DFT results

## W solute at the (10-12)[1-210] symmetrical tilt grain boundary in hcp Ru, substitutional at a Ru site 3.4 Å from the GB plane, one solute per 0.69 nm²
r2SCAN results
remark: this method missed its lab check
impurity segregation energy with respect to the substitutional position in bulk Ru (negative = attractive): -0.07 eV